Calculated properties

[r2SCAN meta-GGA] Ti2V2Mn (I4/mmm): NN V–V separation = 2.49 angstrom, minimum titanium–manganese bond distance d_min = 2.70 angstrom
[r2SCAN+U] BaMnF6 (R-3): N_v at 300 K = 6.3e+20 per cm³, spacing between the uppermost valence band and the next one of like spin = 0.04 eV, absolute VBM↑–VBM↓ separation = 0.27 eV
[r2SCAN+rVV10] CrNi2Se6 (No. 12): absolute value of the nuclear quadrupole coupling constant of chromium = 2.75 MHz, max. NQR freq. (Cr) = 1.45 MHz
[r2SCAN meta-GGA] Pd2Sr2Si (No. 15): reflectance at a wavelength of 450 nm = 49 %, reflectance at a wavelength of 550 nm = 56 %, reflectance at a wavelength of 633 nm = 59 %, reflectance at a wavelength of 650 nm = 59 %
[r2SCAN+U+rVV10] FeTlRbCl4 (No. 2): mean Rb Bader volume = 27.2 Å^3, mean Tl Bader volume = 32.2 Å^3, mean Fe Bader volume = 13.1 Å^3, mean Cl Bader volume = 32.8 Å^3
[r2SCAN+rVV10 shifted to the HSE06 gap] OsTlHCl6 (No. 8): computed energy difference ΔE (absorption onset minus band gap) = 0.10 eV, E_onset (direct absorption, α = 10/μm) = 2.59 eV, direct-transition absorption coefficient α(589 nm) = 0.00 per μm, photovoltaic efficiency limit of a 0.5 μm film from direct optical transitions = 20.9 %
[r2SCAN meta-GGA] Pd4ZrSc5 (No. 123): colour parameter L* = 77, CIELAB red-green coordinate a* = 3, CIELAB yellow-blue coordinate b* = 16, CIELAB chroma C* = 16
[r2SCAN meta-GGA] SnSc2Y (No. 123): colour parameter L* = 73, CIELAB red-green coordinate a* = -3, CIELAB yellow-blue coordinate b* = 4, CIELAB chroma C* = 5